Calculated properties

Calculations on the hexagonal AuCl2K(11-20) surface (P63/mmc, no. 194) (film 9.9 angstroms in thickness) with r2SCAN yield a valence band maximum below the vacuum level of 6.21 eV.
Calculations on the tetragonal ordered Mg0.5Zn0.5O(001) surface (I41/amd, no. 141) (film 8.5 angstroms in thickness) with PBEsol yield a valence band maximum below the vacuum level of 4.54 eV.
Calculations on the v_Ti^{0} defect in triclinic C6Ti2V3Zr (P-1, no. 2) (24-atom simulation cell, with respect to the elemental phases) with PBEsol yield an E_f of 7.13 eV.
With HSE06+D3(BJ), we obtain for triclinic STe5 (P1, no. 1) a hole eff. mass (directional harmonic avg.) of 0.165 m_0.
With PBEsol, we obtain for orthorhombic B7CCr2Fe4Mg2 (Fmmm, no. 69) (near configuration) a d_min(C–C) of 2.035 Å.
With PBEsol, we obtain for trigonal BClO3Sn2 (P321, no. 150) a conduction-band effective mass of 0.75 m_0.
With rev-vdW-DF2, we obtain for hexagonal GeSb4Te7 (P-3m1) a theoretical electronic gap between occupied and empty levels of 0.147 eV.
Calculations on the orthorhombic Ag2SSnTe2(100) surface (Cmc21, no. 36) (film 6.6 angstroms in thickness) with HSE06 yield a valence band maximum below the vacuum level of 5.84 eV.
With HISS, we obtain for HMnCl3 (P-1) (remark: not the ground state) a largest single-site spin moment (m_max) of 4.613 μB.
With SG4, we obtain for cubic AuNi3O (Pm-3m, no. 221) a N(E) within ~0.4 eV of EF of 1.397 states/eV per atom.
Calculations on a two-dimensional (2D) nanosheet of Br6Cu2Sn with r2SCAN+D3(BJ) yield a theoretical largest spacing between adjacent energy levels near the Fermi level of 2.786 eV and a theoretical electronic gap between occupied and empty levels of 0.596 eV.
Calculations on the Sb_Ti defect in cubic CaO12Pd3Ti4 (Im-3, no. 204) (1 out of 8) with HSE06 yield a theoretical largest spacing between adjacent energy levels near the Fermi level of 2.070 eV and a theoretical electronic gap between occupied and empty levels of 0.000 eV.
With PBEsol, we obtain for Mg2Cr2O7 (C2/m) a lowest optical phonon frequency at Γ (imaginary shown as negative) of 121.9 cm^-1.
Calculations on tetragonal CaCoGe2Mn (I-4m2, no. 119) with PBEsol yield an incompressibility of 100 GPa.
With r2SCAN, we obtain for the Rh_Co defect in inverse Heusler CoFe2Ge (1 out of 8) a N(E) within ~0.4 eV of EF of 0.569 states/eV per atom, a spin polarization around the Fermi energy of -24.42 %, a total spin magnetic moment of the cell of 45.04 μB and a largest single-site spin moment (m_max) of 2.824 μB.
With rev-vdW-DF2, we obtain for SrCu3 (R-3m) a N(E) within ~0.2 eV of EF of 0.396 states/eV per atom and an avg. Fermi velocity vF of 6.471 10⁵ m/s.
Calculations on the In_Si defect in tetragonal SiTa2 (I4/mcm, no. 140) (1 out of 8) with HSE06 (remark: doubtful: it includes the strain energy of another functional's geometry) yield a ΔE_sub of 3.52 eV.
With MS2, we obtain for orthorhombic Ge4Hf2Ta4TiV (Amm2, no. 38) (remark: doubtful: it includes the strain energy of another functional's geometry) a formation energy from the elements of -0.46 eV per atom.
Calculations on cubic NbO (Pm-3m, no. 221) with r2SCAN+SOC yield a N(E) within ~0.4 eV of EF of 0.365 states/eV per atom.
Calculations on the tetragonal AlCuNb(100) surface (I4mm, no. 107) (film 4.3 angstroms in thickness) with HISS yield a N(E) within ~0.2 eV of EF of 0.364 states/eV per atom.
Calculations on GeBiTe3 (P-31m) with rVV10 yield a lowest optical phonon frequency at Γ (imaginary shown as negative) of 18.24 cm^-1.
With rev-vdW-DF2, we obtain for the Ti_i^{0} defect in orthorhombic C3Ti3V (Cmcm, no. 63) (28-atom simulation cell, with respect to the elemental phases) (remark: doubtful: it includes the strain energy of another functional's geometry) an E_f of 2.10 eV.
Calculations on the W_Te^{0} defect (site 2 of 2) in trigonal NbSe6Te2W3 (P3m1, no. 156) (supercell of 36 atoms) with MS-B86bl yield a N(E) within ~0.4 eV of EF of 0.308 states/eV per atom.
With evGW0@PBEsol, we obtain for monoclinic As2Cd2PSbSi2 (C2, no. 5) a theoretical band gap of 1.18 eV.
Calculations on the Ti_Nb defect in tetragonal NbRh2Ru4Ta (P4/mmm, no. 123) (1 out of 4) with r2SCAN yield a ΔE_sub of -0.21 eV.
With r2SCAN+SOC, we obtain for hexagonal AlN3Zr4 (P63/mmc, no. 194) a N(E) within ~0.4 eV of EF of 0.260 states/eV per atom.
Calculations on the F_O defect (site 2 of 4) in rhombohedral O4Sc2Zn (R3m, no. 160) (1 out of 16) with SevenNet-l3i5 (machine-learned potential) yield a ΔE_sub of 0.79 eV.
Calculations on the (100) surface of YGa4 (Imma) (8.8 Å film) with PBEsol yield an E_surf of 0.97 J m⁻².
With PBEsol, we obtain for Ni8Al (I4/mmm) an average volume per atom of 10.6 A^3/atom.
With rVV10, we obtain for B1 AmP a N(E) within ~0.4 eV of EF of 2.255 states/eV per atom, a spin polarization around the Fermi energy of 96.96 % and a largest single-site spin moment (m_max) of 5.865 μB.
With r2SCAN, we obtain for hexagonal Cu2In3Ti3 (P-62m, no. 189) a magnetic moment per atom of 0.12 μB per atom.
Calculations on Al8C3N4 (R-3m) with optPBE-vdW yield a N(E) within ~0.4 eV of EF of 0.086 states/eV per atom.